Computed values

At the transition-state theory on optB88-vdW//r2SCAN+rVV10 level, the reaction Ru(tmm)(CO)3 → Ru(tmm)(CO)2* + CO (Ru(tmm)(CO)3 = tricarbonyl(trimethylenemethane)ruthenium) at a full inhibitor layer of aniline (bound by aniline → C6H6N* + H*; 1.4 per nm²), less one molecule per cell, on dried a-SiO2 with strained, exposed Si sites and 1.4 free OH/nm² (1.45 nm² surface unit cell, gas-phase pressure of 10 Pa) (remark: not checked against measurements; an unconfirmed saddle; one patch of a glass that a learned potential made; the slab has a lower form; with estimated vibrations) shows a log10 of the net rate per site in s⁻¹, ignoring competing reactions (150 °C) of -12.3, a log10 of the net rate per site in s⁻¹, ignoring competing reactions (250 °C) of -10.1 and a log10 of the net rate per site in s⁻¹, ignoring competing reactions (350 °C) of -8.7.
At the B2GP-PLYP-D3(BJ)//ωB97X-D3(BJ) level, the gas-phase dissociative electron attachment e⁻ + Sn(O)H → SnO⁻ + H (remark: not checked against measurements) shows a thermochemical threshold energy at 0 K of -0.21 eV.
At the harmonic transition-state theory on r2SCAN+rVV10//rev-vdW-DF2 level, the surface reaction cyclo[C(CH2CH3)(SiI2)CHCHCHCH](ads) → EtCp(ads) + SiI2(ads) on Ru/Si-terminated RuSi(110) (CsCl structure) (remark: the same calculation in rev-vdW-DF2 missed its lab check on barriers) shows a log10 of the forward rate constant in s⁻¹ (200 °C) of -0.7, a log10 of the forward rate constant in s⁻¹ (300 °C) of 1.6, a log10 of the forward rate constant in s⁻¹ (400 °C) of 3.2 and a log10 of the backward rate constant in s⁻¹ (300 °C, per site at unit coverages) of 4.8.
According to r2SCAN-D4//ωB97X-D3(BJ), the electron-induced heterolytic cleavage BFI2 → BI2⁺ + F⁻ in the gas phase (remark: not checked against measurements) has a thermochemical threshold energy at 0 K of 10.35 eV.